First-principles data

HSE06 on r2SCAN geometries run on amorphous phase of InGaZnO4 (3 K/ps quench), O atom (bonded to 1 Ga and 2 Zn; 3.36 Å from the defect) at an O vacancy (charge 0; the missing O was bonded to 1 In, 1 Ga and 1 Zn; nearest metals Ga at 1.5 Å, Zn at 1.8 Å, In at 1.8 Å, In at 3.4 Å and Zn at 3.4 Å) (remark: such values missed their lab check; a learned potential made the glass) finished: oxygen-17 quadrupolar coupling C_Q = 4.09 MHz